* isolated Si atom adsorbed on the basal plane of single-layer 1T-SnS2: r2SCAN+rVV10 (remark: may depend on the cell and k-mesh) shortest interatomic distance to S at the top of the lowest hopping barrier 2.26 Å, vertical distance above the clean surface's outermost atom at the saddle of the minimum-barrier hop 1.41 Å, Bader charge at the saddle point of the lowest-barrier hop 1.12 e, abs(ms) of the adatom from Hirshfeld partitioning, saddle point of the lowest-barrier hop 0.23 Bohr magnetons
* isolated Ag atom adsorbed on 1L-MoS2 at +1.5% biaxial strain: r2SCAN+rVV10 shortest interatomic distance to S at the top of the lowest hopping barrier 2.61 Å, vertical distance above the clean surface's outermost atom at the saddle of the minimum-barrier hop 2.05 Å, Bader charge at the saddle point of the lowest-barrier hop 0.28 e, abs(ms) of the adatom from Hirshfeld partitioning, saddle point of the lowest-barrier hop 0.43 Bohr magnetons
* isolated Ag atom adsorbed on the basal plane of single-layer 1T-HfS2: r2SCAN+rVV10 (remark: may depend on the cell and k-mesh) shortest interatomic distance to S at the top of the lowest hopping barrier 2.44 Å, vertical distance above the clean surface's outermost atom at the saddle of the minimum-barrier hop 1.54 Å, Bader charge at the saddle point of the lowest-barrier hop 0.55 e, abs(ms) of the adatom from Hirshfeld partitioning, saddle point of the lowest-barrier hop 0.00 Bohr magnetons